Computed values

LDA run on NpS in Pm-3m finished: net spin moment = 2.16 Bohr magnetons per atom
HSE06 run on Sr2AuAsO6 in C2/m, #12 finished: electron effective mass m* = 2.60 m0
r2SCAN run on LaAu2O4 in I41/a, #88 finished: E_f = -1.50 eV atom⁻¹
PBEsol run on Ba3Nb2TiO9 in P-3m1, #164 (remark: without LO-TO splitting) finished: ω_max(Γ) = 664 cm^-1
r2SCAN run on CaBi2HfO6 in P-6m2, #187 finished: volumetric mass density = 7.772 g/cm3, ⟨dNN⟩ = 2.154 Å, unit-cell parameter a = 3.769 Å, lattice parameter c = 12.72 Å, average distance from the Bi site to its 3 nearest neighbors = 2.279 Å
PBEsol run on La2Zn3Ag5 in C2, #5 finished: atomic volume = 20.7 Å³ per atom
r2SCAN run on TaV2Si6 in C222, #21, biaxially strained by +1.5% in the (001) plane finished: atomic volume = 13.6 Å³ per atom
PBEsol run on WFe2Ni in P4/mmm, +0.8% biaxial strain in the (001) plane finished: mean in-plane stress σ∥ (positive = tensile) = 2.520 GPa
v2-sregTM run on AlGaB4 in Immm, #71 finished: density of states within about 0.2 eV of the Fermi energy = 0.134 states/eV per atom
PET-OMat-S (machine-learned potential) run on Lu2SbBi in R-3m, #166 finished: frequency of the lowest Γ-point optical mode (negative values denote imaginary frequencies) = 75.77 cm^-1
PBEsol run on InAl3N2As2 in Cmm2 finished: E_f = -0.45 eV atom⁻¹
MACE-MPA-0 (machine-learned potential) run on Ni8AuPdSn2 in P3m1, #156 finished: stiffness matrix element C11 = 239.6 GPa, stiffness matrix element C12 = 140.7 GPa, stiffness matrix element C13 = 107.7 GPa, stiffness matrix element C33 = 257.0 GPa, stiffness matrix element C44 = 14.79 GPa